Computed values

[optB88-vdW] Zr5MnSb3 [P63/mcm], W substituting for Zr (8-fold site), 1 in 20: density of electronic states g(E) within roughly 0.4 eV on either side of the Fermi level = 0.784 states/eV per atom, spin polarization near the Fermi level = -9.91 %, total spin moment ms of the cell = 8.379 μ_B, highest spin moment of any atom = 2.382 μ_B
[optB86b-vdW] AgAlHfPd (110) [F-43m], 6.8 Å film: electron work function = 4.4 eV
[r2SCAN] TiCoGe2 [P4/nmm]: a = 3.704 Å, c-axis length = 8.348 Å
[optB86b-vdW] Mn3Ti2W [P4/mmm]: spin polarization near the Fermi level = -14.88 %, highest spin moment of any atom = 0.439 μ_B
[r2SCAN] Co3AuSb12 [R-3], neutral Co vacancy, 32-atom cell: density of electronic states g(E) within roughly 0.4 eV on either side of the Fermi level = 0.366 states/eV per atom
[r2SCAN] ZrPd2Ag [P4/mmm], neutral Pd vacancy, 32-atom cell: mean radial displacement of the defect's first coordination shell (positive outward) = -0.055 Å, greatest distance moved by any host atom = 0.139 Å
[rVV10] Mo2S8TiW [Pmm2], Sc incorporated on the Mo sublattice (ScMo) (site 2 of 2), 1 in 4: density of electronic states g(E) within roughly 0.4 eV on either side of the Fermi level = 0.306 states/eV per atom
[r2SCAN] CoInTi2 (100) [C2/m], 12.3 Å film: density of electronic states g(E) within roughly 0.2 eV on either side of the Fermi level = 0.818 states/eV per atom
[r2SCAN] HfMoSi2Zr [Cmmm]: V/N = 17 Å^3/atom
[PBEsol] Rb2CdZn2S4 [C2/m], (010) surface, 7.7 Å film: surface energy = 0.5 J/m2
[PBEsol] WC-type HfS (11-20), 8.4 Å film: density of electronic states g(E) within roughly 0.2 eV on either side of the Fermi level = 0.745 states/eV per atom
[r²SCAN+SOC] AgCu3 [P4/mmm]: density of electronic states g(E) within roughly 0.4 eV on either side of the Fermi level = 0.284 states/eV per atom